HSE06-D3(BJ)//r2SCAN+rVV10 gives the etch step (*Si)SiF3 + HCl(g) → *SiH + SiClF3(g) (HCl breaking the last Si-Si back bond; once the site has reacted with 2 HF) on H/Si(110) at a coverage of one H on every top-layer Si atom (1.25 nm² cell) (remark: its k-points omit Γ, so the gap may be too wide) a calculated gap of the thin slab with its surface states (before the step) of 2.50 eV, a highest occupied level of the slab (before the step, relative to vacuum) of -5.80 eV, a lowest unoccupied level of the slab (before the step, relative to vacuum) of -3.30 eV and a calculated gap of the thin slab with its surface states (at the transition state) of 2.06 eV.

HSE06-D3(BJ)//r2SCAN+rVV10 gives the reaction O-H* + WF6 → O-WF5* + HF (first ligand exchange) on monoclinic ZrO2(-111) hydroxylated to 2.3 terminal OH/nm² and 2.3 bridging OH/nm², with 2.3 H2O/nm² (1.33 nm² cell) a calculated gap of the thin slab with its surface states (before the step) of 5.58 eV, a highest occupied level of the slab (before the step, relative to vacuum) of -7.37 eV, a lowest unoccupied level of the slab (before the step, relative to vacuum) of -1.79 eV, a calculated gap of the thin slab with its surface states (after the step, with any gaseous product gone) of 4.34 eV, a highest occupied level of the slab (after the step, with any gaseous product gone, relative to vacuum) of -8.02 eV and a lowest unoccupied level of the slab (after the step, with any gaseous product gone, relative to vacuum) of -3.68 eV.